With r²SCAN+rVV10, we obtain for a surface Ru atom (bonded to 6 Al and 4 Ru, and to 3 C of the adsorbate; 0.3 Å above the adsorbate-free surface's top heavy atom) beside reacted thiophene (rearranged) on bare RuAl (110) substrate (coverage 1.00 × 10¹⁴ cm⁻²) (remark: other products may be lower) a Ru-Al bond length (min) of 2.52 Å, a largest bonded Ru–Al distance of 2.81 Å, a d<sub>min</sub>(Ru–Ru) of 2.93 Å, a largest bonded Ru–Ru distance of 3.22 Å, a shortest Ru–C bond length to the adsorbate of 2.14 Å and a longest Ru–C(ads) bond length of 2.42 Å.